{"compound": "low-density amorphous structure of InGaZnO₄ at 5.24 grams per cubic centimetre", "system": "Zn atom (bonded to 4 O; 3.65 Å from the defect) at interstitial H (charge -1; as a hydroxyl; nearest metals Ga at 2.5 Å, In at 2.6 Å, Zn at 2.8 Å, In at 3.0 Å and In at 3.1 Å)", "method": "r2SCAN", "remark": "not checked against measurements; a learned potential made the glass; metals trap two of the electrons, and in HSE06 such forms are almost never as stable as charge +1; without the cell's charged background, about 0.2 eV higher per unit of positive charge; with the core hole its sign may differ", "initial-state contribution to the Zn 1s binding energy shift from the average over Zn atoms in the defect-free film [eV]": -0.21, "Zn 1s binding energy shift without final-state effects, relative to the same atom in the absence of the defect [eV]": 0.24}